First-principles data

Calculations on the reaction Si-H + CH3OH → Si-OCH3 + H2 of one molecule with one Si-H bond in H12Si108 model of a-Si:H with 10% H (for a typical Si–H bond of 1.5 Å, d(Si–H) = 1.50 Å and d(Si–Si) = 2.38, 2.39, 2.41 Å at the attacked Si, departing H coordinated to 1 Si) with PBE0-D3(BJ) on r2SCAN+rVV10 geometries (remark: not checked against measurements; a learned potential made the glass; some cells of the glass have a lower form) yield an energy of the pre-reaction complex relative to the gas-phase molecule and the bare glass of -0.23 eV.
Calculations on the Ag_In defect in bixbyite indium(III) oxide (In site, CN = 6 (O), d_avg = 2.19 Å, M = 0 μB (q = 0), 1 μB (q = -1)) with HSE06 + one-dimensional multiphonon theory (remark: the host also self-traps holes; other routes probably dominate; such values missed their lab check badly, and real capture can be far faster) yield a hole-capture cross section of the -1 charge state at 300 K, direct multiphonon process of 5.3e-17 cm², a hole-capture cross section of the -1 charge state at 150 K, direct multiphonon process of 2.8e-17 cm², a hole-capture cross section of the -1 charge state at 450 K, direct multiphonon process of 1.3e-16 cm², a Cp (300 K, direct multiphonon capture, defect charge q = -1 before capture) of 2.8e-10 cm³/s and a thermal activation energy of σp near 300 K, hole capture by the defect in charge state -1 of 0.05 eV.
With r2SCAN+rVV10, we obtain for the reaction Ge-S + NH3 → Ge-NH2 + H-S of one molecule with one Ge-S bond in vitreous GeS2 (in the product state after cleavage of one typical Ge–S bond (length 2.21 Å, Ge–S–Ge angle 99°, Ge center bound to 4 S, departing S to 2 Ge)) (remark: a learned potential made the glass) a separation between the Ge under attack and the departing S of 3.21 Å, an interatomic distance from the attacked Ge center to the N of the reacting molecule of 1.82 Å, a distance of the transferred hydrogen atom from the molecule's nitrogen atom of 3.28 Å and a S···H distance (leaving atom to transferred atom) of 1.35 Å.
With r2SCAN ΔSCF on r2SCAN+rVV10 geometries, we obtain for a C atom (in C5HF6O2; bonded to O and 2 C; one of 2 alike) of reacted hexafluoroacetylacetone (enol) (split into C5HF6O2 (on Hf) and H (on O)) on aminated monoclinic HfO2(001), with 3.8 bridging NH2 and 3.8 bridging OH per nm² (coverage 0.95 per nm²) (remark: not checked against measurements; the surface is metastable, as it has a lower form; other products may be lower; less sure, as electrons probably drifted into a level that the hole pulls down) a core-level C 1s binding-energy shift (relative to C bonded to O and 2 C in gaseous Hhfac, a mean over 2 such atoms) of -2.45 eV and a final-state (screening) part of the C 1s shift (relative to C bonded to O and 2 C in gaseous Hhfac, a mean over 2 such atoms) of -1.27 eV.
With r2SCAN+rVV10, we obtain for the short-circuited TiN(111)/Pca2_1-Hf0.5Zr0.5O2(001)/TiN(111) heterostructure with each electrode terminated by its Ti plane (8 cation planes thick, ordered alloy, rock-salt TiN strained to fit the film, abrupt single-domain model, polarization counted from cubic fluorite, polarized from bottom to top, with one added O atom in the bottom electrode, one per 79 Å², neutral cell, planes counted from the interface that the polarization points away from) (remark: not checked against measurements; an electrode reconstructed; the defect may be spread over several sites; the film became distorted at an interface) a shift of the local bands in cation layer 7 caused by the defect, measured from the Fermi energy of 0.00 eV and a shift of the local bands in cation layer 8 caused by the defect, measured from the Fermi energy of 0.01 eV.
Calculations on a C atom (bonded to H and 2 C, and to Pd of the surface) of intact adsorbed acetylacetone (enol) on pristine Pd(111) (at a coverage of 0.95/nm²) with r2SCAN ΔSCF on r2SCAN+rVV10 geometries (remark: not checked against measurements) yield a core-level C 1s binding-energy shift (relative to C bonded to H and 2 C in gaseous Hacac, after adding the adsorbate-free surface's work function) of -0.73 eV, an initial-state part of the C 1s shift (relative to C bonded to H and 2 C in gaseous Hacac, after adding the adsorbate-free surface's work function) of 2.30 eV and a final-state (screening) part of the C 1s shift (relative to C bonded to H and 2 C in gaseous Hacac, after adding the adsorbate-free surface's work function) of -3.03 eV.
Calculations on Si-Cl bond scission by HF in the halogen-etched Si model cluster Si(SiH3)3-Cl in water (1 extra explicit H2O, etchant concentration 1 mol/L, stepwise via adduct) with ωB97M-V/SMD//B3LYP-D4 (remark: this method missed its lab check) yield an electronic energy of the reactant complex relative to the isolated reactants of -14.6 kJ mol⁻¹, an electronic energy of TS1 (Si–F bond formation and H transfer) relative to the separated reactants of -5.9 kJ mol⁻¹, an electronic energy of the intermediate adduct with respect to the isolated reactants of -10.8 kJ mol⁻¹ and an E_elec(PC) rel. to isolated reactants of -26.5 kJ mol⁻¹.
With r2SCAN on r2SCAN+rVV10 geometries, we obtain for a surface Ga atom (bonded to 3 As, and to N of the adsorbate; 0.2 Å below the adsorbate-free surface's top heavy atom) beside intact adsorbed ZrCp(NMe2)3 on bare GaAs(110) (coverage 0.74 per nm²) a ground-state Bader charge of Ga of 0.88 e and a Bader charge on Ga in the core-hole state, including the charge of the hole of 0.86 e.
With LC-ωPBE-D3(BJ)/SMD//B3LYP-D4 with no outer waters, we obtain for the reaction [Zn(NH2OH)2(H2O)4]²⁺ + NH2OH ⇌ [Zn(NH2OH)3(H2O)3]²⁺ + H2O in aqueous solution (ligand, in any protonation state: hydroxylamine) (remark: the same calculation in ωB97M-V/SMD missed its lab check; the method's mean absolute error on like measurements is 10.4 log units; a structure keeps a stray imaginary mode) a log10 of the complex formation constant at 25 °C of 2.2.
With r2SCAN ΔSCF on HSE06 geometries, we obtain for a Ge atom (bonded to 3 Si at 2.42 to 2.58 Å; 2.0 Å from the defect's centre; 6.3 Å into the Si0.75Ge0.25 from the interface) at a Ge vacancy (charge 0; 7.7 Å into the Si0.75Ge0.25 from the interface) in a stack of SiO2/Si0.75Ge0.25(001) stack with the Si0.75Ge0.25 coherently strained to silicon (remark: atoms' shifts narrowly missed their lab check; one small model of the interface; the alloy is an ordered stand-in) a change in the same atom's Ge 2p binding energy on introducing the defect of -0.07 eV.
Calculations on an O atom (bonded to 1 In and 2 Ga; 3.19 Å from the defect) at an O vacancy holding two H (charge +2; as one H on metal and a hydroxyl; the missing O was bonded to 2 In and 2 Ga; nearest metals Ga at 2.0 Å, In at 2.3 Å, Ga at 2.3 Å, In at 3.0 Å and In at 3.3 Å) in amorphous In-Ga oxide (In:Ga = 1:1) with HSE06 on r2SCAN geometries (remark: such values missed their lab check; a learned potential made the glass) yield an oxygen-17 quadrupolar coupling C_Q of 6.15 MHz.
With HSE06 ΔSCF, we obtain for a Si atom (bonded to 1 F at 1.59 Å, 1 O at 1.64 Å and 2 Si at 2.36 Å; bonded to the added F; 0.5 Å into the Si from the Si/SiO2 interface at the channel's lower face) at a Si dangling bond (backed by two Si and one O) with added F (charge 0; 0.2 Å into the amorphous SiO2 from the Si/SiO2 interface at the channel's lower face) in a stack of La-doped HfO2/SiO2 dielectric stack on the (001) surface of silicon (remark: atoms' shifts narrowly missed their lab check; one small model of the interface; the frozen core made Si's shifts 12% too large in test molecules) a change in the same atom's Si 2p binding energy on introducing the defect of 0.86 eV.
Calculations on cyclic C(CH3)(O)CHCCHCH adsorbed on the Rh(100) surface with r2SCAN+rVV10//rev-vdW-DF2 (remark: the same calculation in rev-vdW-DF2 missed its lab check) yield a ΔE_form with CH4, H2O and H2 gases as the energy reference of 6.04 eV.
Calculations on Cl on C's site in 3C-SiC [F-43m] (net spin 0 μB at charge +3 and 1 μB at charge +2) with HISS yield a configuration-coordinate difference ΔQ between the q = +3 and q = +2 equilibrium geometries of 0.30 amu^½ Å and a peak atomic displacement for the +3/+2 charge-state pair of 0.02 Å.
Calculations on Cr on Ga's site in zinc-blende GaP [F-43m] (charge -2, spin 5/2, about Td symmetry, nucleus: P with 3 Ga at 2.31 Å and 1 Cr at 2.40 Å, 2.4 Å from the atom with the most spin, mean of 4 alike) with DD-PBE0 on HSE06 geometries (remark: the isotropic part lacks core polarization) yield an isotropic ³¹P hyperfine coupling constant of -34.4 MHz and a ³¹P dipolar HFC A_dip (A∥ = A_iso + 2A_dip) of -0.72 MHz.
Calculations on a Zn atom (neighbours O at 1.92, 1.94, 1.98 and 2.05 Å; nearest metal Zn at 2.96 Å; 3.49 Å from the defect) at interstitial H (charge +1; as a hydroxyl; nearest metals Zn at 2.5 Å, In at 2.6 Å, Zn at 2.6 Å, Zn at 2.6 Å and In at 3.0 Å) in amorphous In-Zn oxide (In:Zn = 1:2) with HSE06 on r2SCAN geometries (remark: such values missed their lab check; a learned potential made the glass; includes a lasting rearrangement of the glass) yield a ⁶⁷Zn C_Q of 23.6 MHz and a quadrupole asymmetry parameter η of 0.43.
Calculations on a Si atom (bonded to 1 O at 1.64 Å and 3 Si at 2.33 to 2.42 Å; bonded to the added O; 0.7 Å into the Si from the interface) at a Si dangling bond (backed by three Si) with added OH (charge 0; 0.5 Å into the amorphous HfO2 from the interface) in a stack of HfO2 on Si(001) with HSE06 ΔSCF (remark: atoms' shifts narrowly missed their lab check; one small model of the interface; the frozen core made Si's shifts 12% too large in test molecules) yield a change in the same atom's Si 2p binding energy on introducing the defect of 0.58 eV.
Calculations on the vapor-phase conversion of ScCl3 and SiF4 into ScCl2F and SiClF3 by exchange of ligands with CCSD(T)//ωB97X-D3(BJ) (remark: not checked against measurements; the saddle lies below the separated products; part of the path wasn't followed, so the barrier may be higher; its basis overbinds saddles with such heavy atoms, so the barrier is probably too low) yield an enthalpy change from the separated reactants to the singlet activated complex at 298 K of 9.7 kJ mol⁻¹.
With rev-vdW-DF2, we obtain for the band of the Hf-Cl stretch of Cl bonded to Co and Hf (one mode per cell) at the reacting site after the step HfCl4 → HfCl3* + Cl* on bare Co(0001) surface (simulation cell of 0.8 nm²) (remark: not checked against measurements; the product may have lower forms) an out-of-plane IR intensity per cell of 2.0 km/mol.
Calculations on N on O's site next to a vacancy of Al in rhombohedral LaAlO3 [R-3c] (in its lowest form at each charge) with HSE (remark: the pair may not be bound; not checked against measurements) yield a (3-/1+) thermodynamic transition level above the valence band edge of 2.58 eV.
Calculations on an ordered monolayer of the thiol C11H24S (R-SH → RS* + ½ H2, R = undecyl) on pristine Al(111) (packing density 4.15 molecules/nm², 2 per supercell) with rev-vdW-DF2 (remark: this kind of calculation missed its lab check) yield a molecular layer thickness, taken as the vertical distance from the uncoated surface's top atom to the layer's top atom, H not counted of 12.5 Å.
Calculations on Ge on Si's site next to Hf on Si's site in β-Si3N4 [P63/m] (charge -1, spin 1/2, about C1 symmetry, nucleus: Si with 4 N at 1.68 to 1.78 Å, 2.89 Å from the atom with the most spin, the lower in isotropic coupling's size of 2 such) with HSE (remark: this charge is never the stable one) yield a net spin within the atom's Voronoi cell of 0.108 electrons, a p contribution to the site's PAW-sphere spin magnetisation of 0.015 electrons and a d contribution to the site's PAW-sphere spin magnetisation of 0.020 electrons.
With PBEsol on HSE06 geometries, we obtain for Ga on Mg's site next to a vacancy of Mg in MgO [Fm-3m] (charge +1, spin 1, about C2v symmetry, nucleus: O with 6 Mg at 2.08 to 2.14 Å, 2.95 Å from the atom with the most spin, mean of 4 alike) an isotropic part of the ¹⁷O hyperfine tensor of -0.49 MHz, an anisotropic part b of the ¹⁷O hyperfine interaction (A∥ = a_iso + 2b) of -2.88 MHz, a quadrupolar coupling constant χ of oxygen-17 of -0.67 MHz and a net spin within the atom's Voronoi cell of 0.036 electrons.
With r²SCAN, we obtain for Cu at the Σ5 (210)[001] symmetric tilt grain boundary in bcc W (substituting for W, 1.11 solute atoms per nm²) a shortest Cu-W contact of 2.47 Å, a net Bader charge of the Cu solute atom of -0.62 e and an expansion normal to the boundary relative to the clean boundary of -0.04 Å.